Computed values

Within PBEsol, a neutral O interstitial in Co$_4$Zr$_6$GeSi$_5$ (space group Cm, #8) (calculated in a cell of 48 atoms) is found to have a DOS near E$_F$ (about ±0.4 eV) of 0.702 states/eV per atom.

Within PET-OMat-S+D3(BJ) (machine-learned potential), neutral interstitial Li in Li$_7$SbO$_6$ (space group R3, #146) (pure-element reservoirs, 28-atom supercell) is found to have a defect formation energy of -0.70 eV.

Cu2Sb-type AlMnGe(100) (t$_{film}$ = 5.8 Å) was studied in MACE-MPA-0 (machine-learned potential), where its specific surface energy equals 1.40 J/m^2.

Within SevenNet-l3i5 (machine-learned potential), the (100) surface of Ag2AlGaAs2I2 (space group C2) (9.2 Å film) is found to have a specific surface energy of 0.34 J/m^2.

SnSi$_5$C$_4$Ge$_2$ (space group P1, #1) was studied in r²SCAN, where its lattice parameter a equals 3.418 Å, its lattice constant b equals 5.982 Å and its length of lattice vector c equals 9.028 Å.

Ni$_4$HfAs$_2$ (space group P4$_2$/mnm, #136) was studied in PET-OMat-S (machine-learned potential), where its ΔH$_f$ equals -0.49 eV atom⁻¹.

Within PBE+D3, the (11-20) surface of MgZn3O4 (space group P3m1) (6.5 Å film) is found to have an electron affinity χ of 4.14 eV.

Within PBE0@PBE, a neutral S vacancy in a sheet of Ge2SSe (32-atom cell) is found to have an electron affinity χ of 3.23 eV.